{"compound": "alpha-gallium mononitride", "system": "Ti(i) defect, charge +1, spin 3/2, about C3v symmetry, nucleus: Ga with 4 N at 1.95 to 1.96 Å, 3.8 Å from the atom with the most spin, mean of 3 alike", "method": "DD-PBE0 on HSE06 geometries", "remark": "the ground state is unsure", "e²qQ/h for ⁶⁹Ga [MHz]": -2.30, "net spin within the atom's Voronoi cell [electrons]": 0.010}